First-principles data

compound, symmetry, case, functional, energy in PBE above the mixture of its competing phases [meV per atom]
magnesium dioxide (MgO2), Pa-3, compare: mixture, PBE against the same mixture, 117
BaCaCl4, C2/c, compare: mixture, PBE against the same mixture, -10